formula; system; method; remark; ¹⁷O C_Q [MHz]; η_Q
a-InGaZnO4 (cooling rate 270 K/ps); "O atom (of a hydroxyl; neighbours In at 2.12 Å (which has 6 O), In at 2.30 Å (6 O), In at 2.41 Å (4 O); H at 1.022 Å; 1.02 Å from the defect) at interstitial H (charge -1; as a hydroxyl; nearest metals Zn at 2.6 Å, In at 2.7 Å, In at 2.7 Å, In at 2.7 Å and In at 2.9 Å)"; r2SCAN; "such values missed their lab check; a learned potential made the glass; it may ionize in a larger cell; metals trap two of the electrons, and in HSE06 such forms are almost never as stable as charge +1"; -3.49; 0.49